Relaxed structures from a DFT study of interstitial Si near the interface of SiO2 on Si(001) (model 3)

They can include metastable forms and reference structures, such as a clean host or a free molecule. Learned potentials proposed many of the starting structures, and made any amorphous part.

A periodic cell (H6O69Si134, charge +2), relaxed in r2SCAN:
209
Lattice="10.8886 0 0 0 10.8886 0 0.5359 0.1607 30.0152" pbc="T T T"
O 2.816 8.199 0.148
O 8.32 2.716 0.264
Si 4.399 4.083 0.646
Si 1.663 7.111 0.614
Si 3.936 9.318 0.63
Si 1.288 1.299 0.706
Si 7.256 1.581 0.816
Si 9.431 3.792 0.844
Si 7.449 7.385 0.775
Si 9.137 9.101 0.75
Si 2.825 5.412 1.849
Si 2.832 0.045 1.964
Si 8.318 5.53 1.981
Si 0.091 8.214 1.976
Si 5.579 8.217 1.952
Si 5.668 2.768 2.088
Si 8.312 10.847 2.113
Si 0.058 2.635 2.172
Si 4.223 1.381 3.341
Si 1.495 4.097 3.325
Si 4.223 6.767 3.261
Si 1.459 9.577 3.341
Si 6.979 4.176 3.407
Si 9.716 6.797 3.382
Si 6.845 9.571 3.416
Si 9.644 1.28 3.515
Si 2.853 8.159 4.635
Si 2.856 2.743 4.7
Si 0.165 5.439 4.741
Si 5.557 5.48 4.732
Si 8.282 8.172 4.698
Si 5.533 0.041 4.775
Si 8.295 2.744 4.761
Si 0.151 10.854 4.819
Si 1.506 1.38 6.094
Si 6.918 1.397 6.109
Si 4.211 4.1 6.076
Si 9.683 4.08 6.097
Si 1.521 6.821 6.064
Si 6.932 6.829 6.085
Si 4.175 9.517 6.063
Si 9.633 9.502 6.109
Si 8.299 5.444 7.429
Si 2.862 5.461 7.448
Si 0.132 8.149 7.437
Si 5.558 8.188 7.438
Si 2.841 10.886 7.442
Si 0.139 2.718 7.466
Si 5.564 2.752 7.456
Si 8.286 10.902 7.452
Si 4.2 1.375 8.78
Si 9.652 1.362 8.825
Si 1.506 4.083 8.801
Si 6.946 4.096 8.807
Si 4.221 6.821 8.818
Si 9.667 6.787 8.79
Si 1.473 9.526 8.796
Si 6.909 9.551 8.803
Si 8.283 8.153 10.113
Si 2.867 2.726 10.165
Si 8.289 2.731 10.187
Si 11.024 5.423 10.151
Si 5.594 5.455 10.169
Si 2.84 8.185 10.168
Si 5.545 10.932 10.151
Si 11.015 10.877 10.173
Si 1.511 1.354 11.513
Si 6.878 1.395 11.537
Si 4.244 4.086 11.525
Si 9.676 4.084 11.538
Si 1.501 6.77 11.503
Si 6.96 6.812 11.524
Si 9.619 9.495 11.48
Si 4.185 9.59 11.514
Si 10.957 8.085 12.807
Si 5.574 8.221 12.801
Si 8.219 10.845 12.803
Si 11.052 2.704 12.861
Si 2.901 5.444 12.878
Si 8.321 5.448 12.909
Si 2.843 10.923 12.941
Si 5.56 2.768 12.97
Si 9.594 1.31 14.079
Si 1.411 9.436 14.11
Si 1.562 4.049 14.219
Si 4.267 6.892 14.182
Si 6.885 9.522 14.235
Si 6.97 4.143 14.324
Si 9.675 6.782 14.305
Si 4.195 1.415 14.366
Si 10.883 10.747 15.393
Si 8.371 2.675 15.543
Si 2.779 8.159 15.495
Si 11.101 5.383 15.58
Si 5.749 5.735 15.609
Si 8.291 8.2 15.603
Si 5.586 10.911 15.651
Si 3.042 2.97 15.752
O 1.078 0.857 16.121
Si 10.114 3.644 16.78
Si 3.981 9.631 16.82
Si 7.263 1.139 16.925
Si 4.208 4.63 16.85
Si 1.78 6.549 16.888
Si 9.401 9.751 16.91
Si 0.827 2.006 17.232
Si 6.951 7.086 17.175
O 2.342 2.603 17.255
O 3.021 5.619 17.438
O 8.331 10.888 17.457
H 3.139 10.511 17.682
O 5.013 4.013 18.137
H 9.742 4.025 18.158
O 1.058 7.178 18.217
Si 5.41 8.502 18.206
O 6.722 1.949 18.258
O 9.967 8.976 18.255
O 11.198 1.23 18.563
Si 6.3 3.388 18.863
O 7.56 4.421 18.907
O 9.535 6.428 19.026
Si 10.607 7.661 18.96
Si 7.964 5.994 19.076
O 5.984 9.766 19.152
O 4.795 7.478 19.416
Si 10.896 1.222 20.135
O 5.826 3.143 20.386
O 9.298 1.151 20.493
O 11.049 8.098 20.463
Si 5.675 10.487 20.532
O 4.644 0.804 20.652
O 0.622 2.574 20.745
O 7.577 6.296 20.684
O 0.668 10.755 20.75
Si 4.475 7.636 20.943
O 3.224 2.95 21.008
Si 4.691 2.351 21.198
O 7.012 10.84 21.324
O 3.03 7.188 21.393
Si 10.916 9.412 21.39
O 1.568 4.92 21.498
O 4.909 9.209 21.456
Si 8.589 0.219 21.611
Si 1.757 3.294 21.617
O 9.322 9.666 21.634
O 5.599 7.049 22.087
Si 7.044 6.078 22.172
Si 2.338 6.041 22.349
O 6.802 4.572 22.63
O 5.189 2.438 22.741
O 0.777 9.168 22.794
Si 5.818 8.681 23.015
O 8.69 0.902 23.054
O 1.575 2.75 23.12
O 3.579 5.324 23.105
O 7.718 6.934 23.373
O 1.425 6.737 23.458
Si 6.13 3.431 23.615
H 1.944 3.218 23.877
Si 0.682 8.078 23.979
O 10.039 7.688 24.232
O 7.213 2.553 24.409
Si 8.099 1.198 24.523
O 5.266 4.245 24.701
Si 3.923 5.132 24.68
Si 8.621 7.191 24.746
O 7.187 10.807 24.99
O 2.672 4.312 25.298
O 4.179 6.591 25.32
O 1.343 8.64 25.312
O 9.352 1.452 25.497
O 8.712 5.781 25.52
O 7.969 8.363 25.652
O 5.47 8.849 25.874
H 2.885 10.549 25.908
Si 6.934 9.567 26.026
O 0.774 2.71 26.174
Si 4.567 7.639 26.514
Si 2.153 9.417 26.486
Si 2.053 3.589 26.626
Si 10.176 2.231 26.653
O 9.35 3.59 26.99
Si 8.998 5.172 27.012
O 3.222 8.326 27.08
O 3.195 2.639 27.244
O 5.377 4.134 27.43
O 7.03 10.188 27.506
O 10.244 6.02 27.629
O 5.411 6.804 27.606
O 1.111 9.955 27.589
O 5.407 1.422 27.73
O 1.686 4.766 27.652
O 10.356 1.17 27.861
O 7.652 5.391 27.862
Si 4.616 2.809 28
Si 6.071 5.42 28.156
Si 6.174 0.232 28.536
Si 0.598 5.535 28.57
Si 11.017 10.761 28.598
O 9.905 9.734 29.18
O 1.374 6.747 29.294
O 5.103 10.169 29.287
H 7.697 7.318 29.355
O 7.201 0.947 29.534
O 4.416 3.103 29.58
O 10.871 4.47 29.601
H 2.334 2.371 29.69
O 5.812 5.314 29.75
O 0.929 0.345 29.91

A periodic cell (H6O69Si134, charge +2), relaxed in r2SCAN:
209
Lattice="10.8886 0 0 0 10.8886 0 0.5359 0.1607 30.0152" pbc="T T T"
O 2.805 8.202 0.135
O 8.31 2.724 0.259
Si 1.65 7.117 0.608
Si 3.925 9.318 0.633
Si 1.291 1.303 0.71
Si 4.395 4.089 0.654
Si 7.251 1.59 0.824
Si 9.422 3.8 0.839
Si 7.447 7.392 0.776
Si 9.136 9.107 0.751
Si 2.816 5.418 1.843
Si 5.574 8.222 1.949
Si 2.83 0.049 1.968
Si 8.316 5.536 1.981
Si 0.088 8.22 1.977
Si 5.666 2.777 2.094
Si 8.309 10.854 2.111
Si 0.053 2.643 2.164
Si 4.222 1.385 3.345
Si 1.492 4.101 3.324
Si 4.219 6.771 3.26
Si 1.456 9.582 3.345
Si 6.979 4.183 3.412
Si 9.715 6.802 3.384
Si 6.842 9.576 3.414
Si 9.643 1.287 3.514
Si 2.852 8.163 4.635
Si 2.854 2.748 4.699
Si 0.165 5.443 4.74
Si 5.554 5.486 4.731
Si 8.28 8.178 4.697
Si 5.534 0.046 4.776
Si 8.295 2.749 4.76
Si 0.149 10.862 4.818
Si 1.506 1.385 6.095
Si 6.919 1.402 6.11
Si 4.21 4.104 6.077
Si 9.684 4.085 6.099
Si 1.522 6.825 6.065
Si 6.931 6.834 6.085
Si 4.175 9.521 6.064
Si 9.633 9.508 6.108
Si 8.299 5.45 7.428
Si 2.863 5.466 7.448
Si 0.132 8.155 7.435
Si 5.56 8.192 7.439
Si 2.842 10.891 7.442
Si 0.14 2.723 7.466
Si 5.564 2.757 7.455
Si 8.288 10.907 7.452
Si 4.203 1.38 8.781
Si 9.654 1.366 8.827
Si 1.508 4.087 8.802
Si 6.947 4.101 8.808
Si 4.223 6.825 8.819
Si 9.669 6.792 8.79
Si 1.474 9.531 8.797
Si 6.911 9.556 8.804
Si 11.027 5.428 10.15
Si 8.287 8.158 10.114
Si 2.87 2.731 10.166
Si 8.291 2.737 10.187
Si 5.597 5.459 10.171
Si 2.843 8.19 10.168
Si 5.549 10.937 10.151
Si 11.018 10.882 10.175
Si 1.515 1.359 11.515
Si 6.882 1.399 11.538
Si 4.248 4.089 11.528
Si 9.68 4.089 11.538
Si 1.505 6.774 11.502
Si 6.965 6.817 11.526
Si 9.623 9.499 11.484
Si 4.19 9.594 11.514
Si 10.964 8.089 12.809
Si 5.581 8.228 12.802
Si 8.223 10.851 12.806
Si 11.055 2.71 12.863
Si 2.905 5.448 12.878
Si 8.326 5.452 12.909
Si 2.85 10.928 12.942
Si 5.565 2.77 12.973
Si 9.599 1.315 14.083
Si 1.42 9.44 14.112
Si 1.565 4.054 14.221
Si 4.273 6.898 14.18
Si 6.889 9.531 14.24
Si 6.977 4.145 14.324
Si 9.682 6.786 14.307
Si 4.202 1.415 14.371
Si 10.892 10.751 15.393
Si 8.373 2.677 15.55
Si 2.794 8.166 15.498
Si 11.107 5.388 15.587
Si 5.755 5.738 15.603
Si 8.299 8.208 15.601
Si 3.046 2.972 15.749
Si 5.589 10.912 15.666
O 1.088 0.855 16.126
Si 10.123 3.641 16.782
Si 4.214 4.632 16.841
Si 3.994 9.624 16.843
Si 7.267 1.142 16.939
Si 1.793 6.556 16.884
Si 9.41 9.758 16.91
Si 0.838 2.005 17.237
Si 6.95 7.1 17.164
O 2.351 2.606 17.256
O 3.029 5.62 17.435
O 8.346 10.897 17.461
H 3.141 10.508 17.689
O 5.021 4.008 18.123
H 9.758 4.017 18.164
O 1.084 7.196 18.218
Si 5.425 8.503 18.242
O 6.735 1.955 18.275
O 9.982 8.986 18.257
O 11.214 1.226 18.571
Si 6.306 3.398 18.858
O 7.572 4.427 18.887
Si 7.994 5.994 19.032
O 9.561 6.429 18.998
Si 10.627 7.67 18.95
O 6.022 9.768 19.16
O 4.831 7.461 19.446
Si 10.898 1.213 20.139
O 5.832 3.21 20.394
O 9.299 1.133 20.49
O 11.048 8.091 20.466
O 4.693 0.842 20.606
Si 5.65 10.45 20.562
O 7.652 6.268 20.682
O 0.625 2.563 20.758
O 0.668 10.748 20.765
O 3.236 2.944 21.029
Si 4.47 7.732 20.96
Si 4.715 2.361 21.183
O 7.006 10.812 21.342
O 3.054 7.185 21.41
O 4.807 9.265 21.399
Si 10.915 9.404 21.394
O 1.581 4.913 21.493
Si 8.574 0.205 21.603
Si 1.765 3.286 21.622
O 9.32 9.652 21.649
Si 7.022 6.013 22.103
O 5.643 7.042 22.064
Si 2.365 6.029 22.337
O 5.221 2.439 22.732
O 6.877 4.551 22.672
O 0.768 9.144 22.806
O 8.697 0.899 23.045
O 1.565 2.758 23.13
O 3.602 5.302 23.095
Si 6.256 8.381 23.167
O 7.559 7.018 23.397
O 1.449 6.709 23.464
Si 6.15 3.402 23.633
H 1.953 3.219 23.881
Si 0.663 8.028 23.959
O 9.998 7.596 24.11
O 7.232 2.539 24.437
Si 8.127 1.188 24.519
O 5.288 4.241 24.699
Si 3.941 5.123 24.671
Si 8.63 7.186 24.781
O 7.216 10.801 25
O 2.693 4.319 25.308
O 4.216 6.593 25.284
O 1.211 8.56 25.355
O 9.385 1.435 25.485
O 8.668 5.761 25.5
O 8.001 8.381 25.653
H 2.792 10.492 25.774
O 5.498 8.834 25.854
Si 6.941 9.584 26.043
O 0.775 2.732 26.176
Si 2.099 9.386 26.445
Si 4.567 7.637 26.494
Si 10.186 2.226 26.649
Si 2.059 3.601 26.632
O 9.328 3.573 26.97
Si 8.982 5.151 27.007
O 3.212 8.328 27.02
O 3.19 2.64 27.251
O 5.367 4.137 27.427
O 7.023 10.186 27.522
O 10.238 6.009 27.584
O 5.397 6.806 27.599
O 1.119 9.962 27.582
O 5.403 1.423 27.727
O 1.69 4.782 27.652
O 7.64 5.396 27.848
O 10.367 1.173 27.861
Si 4.612 2.809 28.006
Si 6.057 5.422 28.157
Si 6.162 0.239 28.551
Si 0.586 5.544 28.558
Si 11.025 10.761 28.6
O 9.91 9.735 29.176
O 1.348 6.762 29.285
O 5.089 10.172 29.286
H 7.698 7.321 29.354
O 7.19 0.955 29.54
O 4.421 3.104 29.584
O 10.84 4.481 29.576
H 2.337 2.372 29.69
O 5.806 5.319 29.747
O 0.94 0.344 29.907

A periodic cell (H6O69Si134, charge +1, net moment 1 μB), relaxed in r2SCAN:
209
Lattice="10.8886 0 0 0 10.8886 0 0.5359 0.1607 30.0152" pbc="T T T"
O 2.824 8.196 0.132
O 8.338 2.701 0.224
Si 4.413 4.122 0.623
Si 1.672 7.103 0.597
Si 3.94 9.318 0.622
Si 1.306 1.289 0.719
Si 9.153 9.094 0.742
Si 7.265 1.56 0.756
Si 9.447 3.773 0.82
Si 7.465 7.376 0.761
Si 2.832 5.415 1.842
Si 5.59 8.211 1.933
Si 2.845 0.034 1.97
Si 5.691 2.774 2.037
Si 8.339 5.516 1.959
Si 0.105 8.205 1.963
Si 8.312 10.845 2.087
Si 0.059 2.623 2.169
Si 4.245 1.389 3.32
Si 1.504 4.089 3.317
Si 4.236 6.765 3.256
Si 1.469 9.565 3.343
Si 6.999 4.161 3.389
Si 9.729 6.787 3.371
Si 6.855 9.566 3.402
Si 9.645 1.266 3.509
Si 2.867 8.152 4.632
Si 2.872 2.738 4.686
Si 0.178 5.433 4.733
Si 5.573 5.467 4.714
Si 8.293 8.165 4.683
Si 5.548 0.042 4.759
Si 8.307 2.736 4.752
Si 0.158 10.846 4.811
Si 1.519 1.374 6.085
Si 6.931 1.391 6.106
Si 4.225 4.094 6.071
Si 9.696 4.073 6.094
Si 1.535 6.814 6.063
Si 6.944 6.82 6.076
Si 4.19 9.518 6.057
Si 9.644 9.493 6.105
Si 8.312 5.439 7.423
Si 2.877 5.455 7.443
Si 0.144 8.143 7.433
Si 5.573 8.183 7.43
Si 2.853 10.882 7.436
Si 8.3 10.895 7.448
Si 0.154 2.713 7.46
Si 5.577 2.746 7.451
Si 4.213 1.37 8.781
Si 9.666 1.356 8.825
Si 1.52 4.077 8.802
Si 6.958 4.091 8.808
Si 4.234 6.817 8.818
Si 9.681 6.78 8.79
Si 1.486 9.521 8.797
Si 6.924 9.545 8.804
Si 8.3 8.148 10.115
Si 2.883 2.723 10.166
Si 8.303 2.727 10.187
Si 11.038 5.418 10.152
Si 5.608 5.451 10.17
Si 2.852 8.18 10.171
Si 5.558 10.926 10.151
Si 11.029 10.872 10.175
Si 1.528 1.35 11.516
Si 6.891 1.391 11.541
Si 4.258 4.084 11.534
Si 9.69 4.081 11.544
Si 1.512 6.765 11.513
Si 6.975 6.809 11.529
Si 9.636 9.488 11.489
Si 4.201 9.583 11.519
Si 10.97 8.078 12.827
Si 5.591 8.216 12.81
Si 8.229 10.838 12.807
Si 11.07 2.702 12.864
Si 2.917 5.444 12.89
Si 8.335 5.446 12.917
Si 2.86 10.919 12.947
Si 5.576 2.767 12.98
Si 9.61 1.304 14.074
Si 1.437 9.428 14.125
Si 1.575 4.048 14.233
Si 4.289 6.889 14.2
Si 6.985 4.148 14.339
Si 9.677 6.78 14.332
Si 6.9 9.517 14.251
Si 4.212 1.409 14.377
Si 10.894 10.739 15.39
Si 8.394 2.671 15.539
Si 2.819 8.168 15.521
Si 11.115 5.382 15.6
Si 5.769 5.742 15.639
Si 8.28 8.19 15.641
Si 5.601 10.905 15.667
Si 3.057 2.965 15.764
O 1.086 0.86 16.106
Si 10.128 3.634 16.794
Si 7.283 1.143 16.925
Si 4.226 4.623 16.866
Si 1.803 6.555 16.898
Si 4.013 9.639 16.873
Si 9.414 9.748 16.918
Si 0.838 1.99 17.239
Si 6.929 7.105 17.241
O 2.352 2.589 17.263
O 3.033 5.611 17.445
O 8.349 10.891 17.459
H 3.131 10.549 17.659
O 6.75 1.967 18.243
O 5.025 4.01 18.155
H 9.737 4.001 18.169
O 1.09 7.201 18.219
Si 5.387 8.51 18.332
O 9.995 8.987 18.263
O 11.214 1.184 18.555
Si 6.32 3.392 18.877
O 7.57 4.433 18.922
O 9.568 6.418 18.96
Si 10.625 7.659 18.957
Si 7.992 6.004 19.117
O 6 9.742 19.29
O 4.74 7.532 19.519
Si 10.918 1.176 20.131
O 5.85 3.107 20.39
O 9.323 1.085 20.489
O 11.044 8.076 20.471
O 0.644 2.534 20.725
O 7.701 6.319 20.71
Si 5.7 10.426 20.694
O 4.686 0.77 20.779
O 0.714 10.721 20.755
O 3.245 2.917 21.003
Si 4.515 7.549 21.093
Si 4.721 2.348 21.238
Si 10.958 9.384 21.412
O 7.054 10.788 21.441
O 1.556 4.889 21.459
O 2.999 7.186 21.453
Si 1.773 3.27 21.598
O 4.821 9.202 21.605
Si 8.63 0.198 21.659
O 9.387 9.661 21.722
O 5.528 6.707 21.987
Si 7.031 6.097 22.166
Si 2.307 6.005 22.347
O 6.975 4.543 22.625
O 5.211 2.509 22.772
O 0.866 9.124 22.796
O 8.765 0.967 23.058
O 1.584 2.717 23.099
O 3.503 5.225 23.103
Si 4.132 9.688 23.25
O 7.706 6.959 23.358
O 1.357 6.653 23.466
Si 6.212 3.486 23.605
H 1.999 3.162 23.848
Si 0.679 8.027 23.979
O 10.019 7.737 24.214
O 7.221 2.551 24.443
Si 8.11 1.201 24.511
O 5.35 4.348 24.667
Si 3.925 5.095 24.655
Si 8.594 7.198 24.697
O 7.198 10.782 24.891
O 2.743 4.189 25.294
O 4.044 6.561 25.312
O 1.337 8.572 25.329
O 9.328 1.413 25.542
O 8.742 5.796 25.499
O 5.45 8.815 25.617
O 7.968 8.348 25.663
H 2.803 10.57 25.802
Si 6.904 9.544 25.91
O 0.768 2.675 26.155
Si 4.562 7.649 26.395
Si 2.143 9.423 26.448
Si 2.044 3.554 26.615
Si 10.17 2.223 26.658
O 9.366 3.599 26.975
Si 8.989 5.179 26.986
O 3.293 8.419 27.036
O 3.142 2.605 27.315
O 5.295 4.164 27.398
O 6.898 10.156 27.403
O 5.45 6.847 27.485
O 1.65 4.778 27.577
O 1.127 9.971 27.57
O 5.401 1.451 27.718
O 10.208 6.024 27.666
O 7.62 5.356 27.814
O 10.369 1.183 27.885
Si 4.589 2.821 28.003
Si 6.038 5.447 28.086
Si 6.154 0.229 28.488
Si 0.595 5.526 28.55
Si 11.037 10.765 28.595
O 9.931 9.729 29.173
O 1.394 6.728 29.272
H 7.718 7.304 29.34
O 5.092 10.199 29.289
O 7.238 0.91 29.46
O 4.434 3.116 29.584
O 10.917 4.443 29.593
H 2.364 2.374 29.724
O 5.761 5.373 29.683
O 0.964 0.335 29.902

A periodic cell (H6O69Si134, charge +2), relaxed in r2SCAN:
209
Lattice="10.8886 0 0 0 10.8886 0 0.5359 0.1607 30.0152" pbc="T T T"
O 2.795 8.142 0.146
O 8.299 2.647 0.242
Si 4.408 4.013 0.582
Si 1.647 7.035 0.56
Si 3.931 9.25 0.601
Si 1.266 1.215 0.663
Si 7.244 1.48 0.733
Si 9.121 9.016 0.728
Si 9.404 3.732 0.81
Si 7.425 7.31 0.754
Si 2.838 5.359 1.816
Si 5.57 8.16 1.946
Si 2.824 10.878 1.941
Si 5.653 2.681 2.038
Si 8.292 5.466 1.975
Si 0.079 8.141 1.956
Si 0.059 2.587 2.134
Si 8.307 10.784 2.086
Si 4.203 6.724 3.243
Si 4.205 1.332 3.318
Si 1.487 4.06 3.29
Si 1.44 9.528 3.308
Si 6.942 4.11 3.37
Si 9.694 6.746 3.367
Si 6.832 9.533 3.397
Si 9.629 1.245 3.475
Si 2.84 8.128 4.63
Si 2.845 2.712 4.686
Si 8.281 2.71 4.745
Si 0.16 5.405 4.729
Si 5.542 5.44 4.719
Si 8.272 8.141 4.694
Si 0.137 10.82 4.798
Si 5.523 10.9 4.766
Si 1.482 1.36 6.073
Si 6.901 1.379 6.1
Si 4.189 4.081 6.067
Si 9.663 4.062 6.08
Si 1.501 6.803 6.056
Si 6.91 6.806 6.069
Si 4.157 9.5 6.053
Si 9.616 9.489 6.099
Si 8.288 5.44 7.427
Si 11.012 8.147 7.443
Si 5.544 8.177 7.439
Si 2.826 10.88 7.441
Si 5.554 2.748 7.462
Si 11.012 2.711 7.465
Si 2.849 5.455 7.455
Si 8.274 10.898 7.459
Si 4.176 1.382 8.778
Si 9.631 1.375 8.832
Si 1.481 4.09 8.802
Si 6.924 4.115 8.811
Si 4.199 6.831 8.824
Si 9.645 6.796 8.787
Si 1.454 9.539 8.804
Si 6.886 9.557 8.802
Si 8.27 8.173 10.123
Si 5.524 0.056 10.162
Si 2.854 2.745 10.177
Si 8.275 2.764 10.203
Si 11.008 5.445 10.164
Si 5.58 5.482 10.194
Si 2.827 8.207 10.19
Si 11.003 10.903 10.194
Si 1.494 1.395 11.535
Si 6.841 1.444 11.53
Si 4.213 4.121 11.541
Si 1.475 6.803 11.519
Si 6.942 6.859 11.547
Si 9.595 9.529 11.491
Si 4.164 9.62 11.542
Si 9.656 4.129 11.563
Si 10.942 8.132 12.835
Si 8.188 10.905 12.792
Si 11.049 2.763 12.898
Si 2.875 5.484 12.907
Si 8.308 5.51 12.944
Si 5.566 8.271 12.851
Si 2.833 0.086 12.977
Si 5.535 2.812 12.994
Si 9.563 1.366 14.064
Si 1.399 9.488 14.137
Si 4.251 6.919 14.209
Si 1.538 4.121 14.287
Si 6.944 4.199 14.337
Si 9.653 6.861 14.349
Si 6.858 9.639 14.258
Si 4.171 1.484 14.415
Si 10.86 10.828 15.395
Si 8.366 2.743 15.535
Si 2.799 8.228 15.512
Si 8.271 8.338 15.602
Si 5.565 0.122 15.728
Si 11.077 5.469 15.658
Si 5.722 5.763 15.658
Si 3.022 3.034 15.837
O 1.026 1.002 16.069
Si 10.067 3.716 16.83
Si 1.791 6.656 16.932
Si 3.958 9.71 16.87
Si 9.382 9.887 16.942
Si 7.253 1.291 16.994
Si 4.196 4.683 16.975
Si 6.877 7.245 17.099
Si 0.774 2.059 17.277
O 2.292 2.656 17.315
O 8.331 0.15 17.484
O 2.999 5.69 17.485
H 3.032 10.615 17.607
H 9.575 4.066 18.177
O 1.121 7.385 18.225
O 6.824 2.214 18.304
O 4.962 4.101 18.316
Si 5.354 8.587 18.308
O 9.984 9.127 18.261
O 11.134 1.194 18.543
O 9.603 6.539 18.804
Si 10.631 7.802 18.946
Si 6.337 3.601 18.97
O 7.476 4.763 19.041
Si 7.988 6.343 18.963
O 6.057 9.847 19.117
O 4.746 7.583 19.465
Si 10.953 1.253 20.151
O 7.697 7.058 20.419
O 4.811 0.948 20.452
O 10.967 8.178 20.48
O 9.384 1.253 20.607
O 0.801 2.618 20.574
O 6.027 3.322 20.599
Si 5.699 10.481 20.565
O 0.721 10.79 20.773
O 3.375 3.062 20.984
Si 4.557 7.794 21.069
Si 4.778 2.353 21.236
O 7.069 10.912 21.271
O 1.652 4.99 21.406
O 4.838 9.368 21.383
Si 1.862 3.373 21.52
O 3.078 7.3 21.482
Si 10.935 9.475 21.452
Si 8.588 0.32 21.683
Si 7.712 4.137 21.707
O 9.382 9.808 21.794
Si 7.163 6.467 21.862
O 5.608 6.913 21.935
Si 2.406 6.093 22.324
O 5.136 2.179 22.797
O 0.814 9.148 22.822
O 1.6 2.772 22.989
O 8.527 1.075 23.11
O 3.57 5.258 23.098
O 7.156 3.77 23.185
O 7.865 6.949 23.255
O 1.423 6.689 23.451
H 1.869 3.243 23.787
Si 6.005 2.938 23.944
Si 0.719 8.041 23.992
O 10.085 7.695 24.346
Si 8.014 0.918 24.633
Si 3.841 4.977 24.658
Si 8.66 7.054 24.679
O 5.086 3.961 24.764
O 6.761 1.917 24.927
O 7.427 10.316 24.851
O 2.524 4.204 25.229
O 1.43 8.611 25.305
O 8.816 5.584 25.373
O 4.101 6.363 25.418
O 9.277 1.278 25.573
O 7.935 7.983 25.803
O 5.452 8.636 25.766
Si 6.941 9.254 25.97
H 2.956 10.51 26.007
O 0.743 2.539 26.172
Si 4.551 7.489 26.488
Si 2.212 9.349 26.505
Si 2.006 3.462 26.575
Si 10.139 2.096 26.663
Si 9.024 5.07 26.902
O 9.352 3.479 26.992
O 3.253 8.236 27.106
O 3.209 2.565 27.17
O 5.436 4.02 27.423
O 6.958 10.05 27.397
O 10.26 5.925 27.551
O 5.404 6.708 27.63
O 1.148 9.865 27.621
O 5.374 1.323 27.745
O 1.664 4.608 27.654
O 7.682 5.341 27.759
O 10.35 1.075 27.91
Si 4.608 2.728 27.957
Si 6.114 5.332 28.106
Si 0.589 5.447 28.511
Si 6.175 10.997 28.456
Si 11.021 10.652 28.597
O 1.38 6.656 29.245
O 9.901 9.617 29.164
H 7.674 7.239 29.336
O 5.124 10.071 29.276
O 7.236 0.814 29.455
O 4.356 3.061 29.536
H 2.291 2.241 29.599
O 10.833 4.446 29.594
O 5.889 5.2 29.719
O 0.886 0.223 29.957
